Computed values

- amorphous Ga2O3 network, reaction Ga-O + HF → Ga-F + H-O of one molecule with one Ga-O bond, before the molecule approaches the Ga of one GaO5 unit, at a typical 1.84 Å bond whose leaving O is shared by 3 Ga at 99° and 129° to it: r2SCAN+rVV10 (remark: a learned potential made the glass) Bader atomic charge Q of the attacked gallium centre 1.94 e, Bader charge of the leaving oxygen -1.28 e